Simulation summary

At the r²SCAN level, tetragonal AlAgPd2 (P4/mmm, #123) shows a resistivity times mean free path along worst axis of 12.1 ×10⁻¹⁶ Ω m². According to r²SCAN, tetragonal Ga2Rh2La (P4/nmm, #129) has a resistivity times mean free path along worst axis of 32.1 ×10⁻¹⁶ Ω m². At the r²SCAN level, rhombohedral In2Ir3Ti2 (R-3m, #166) shows a resistivity times mean free path along worst axis of 21.3 ×10⁻¹⁶ Ω m². At the r²SCAN level, monoclinic Al4Zn2Y3 (C2/m, #12) shows a resistivity times mean free path along worst axis of 18.5 ×10⁻¹⁶ Ω m². At the r²SCAN level, monoclinic Ti5ZrC6 (C2/m, #12) shows a resistivity times mean free path along worst axis of 26.4 ×10⁻¹⁶ Ω m². At the r²SCAN level, tetragonal ordered Hf0.5Ti2.5In2 (P4/mmm, #123) shows a resistivity times mean free path along worst axis of 172 ×10⁻¹⁶ Ω m². According to r²SCAN, orthorhombic GaYCa (Pnma, #62) has a resistivity times mean free path along worst axis of 278 ×10⁻¹⁶ Ω m². At the r²SCAN level, tetragonal Cu9LaSi4 (I4/mcm, #140) shows a resistivity times mean free path along worst axis of 35.7 ×10⁻¹⁶ Ω m².